Computed values

## L12 FeNi3 (space group Pm-3m)
r2SCAN meta-GGA results
remark: doubtful: the cell and its end members may not have kept one structure
ΔE_mix vs. Fm-3m Ni and Fm-3m Fe: -314.9 meV atom⁻¹